[DFT-PBEsol] γ-germanium(IV) nitride (No. 227), uniaxial strain ∥ [111]: +1.5%: mean atomic volume = 10.1 Å3/atom